r2SCAN + T-matrix and Boltzmann transport run on rhombohedral ZnInGaO₄ (indium gallium zinc oxide) in R3m, point defect Zr_Ga, ordered model, charge +1, no free-carrier scattering, 1e20 defects/cm³, averaged over directions (remark: this method missed its lab check on dopants that give free carriers; the defect's scattering is probably a little low; the real, disordered material conducts heat much less well; probably a little high, from the phonon mesh) finished: phonon thermal conductivity degradation (T = 300 K) = 5.3 %, defect contribution to the thermal resistivity at room temperature = 2.3 m K/kW
r2SCAN+rVV10 run on amorphous SiO2 with 4.1 OH per nm², reaction O-H* + Ru(EtCp)2 → O-Ru(EtCp)* + EtCpH (Ru(EtCp)2 = bis(ethylcyclopentadienyl)ruthenium) at a full inhibitor layer of 1,2,4-triazole (bound by triazole + OH* → C2H2N3* + H2O; 3.4 per nm²), 1.45 nm² cell (remark: not checked against measurements; from a constrained structure, not a true saddle; one patch of a glass that a learned potential made; the slab has a lower form) finished: saddle-point energy relative to the isolated reactants = 5.32 eV, ΔE‡ (from the adsorbed state) = 6.11 eV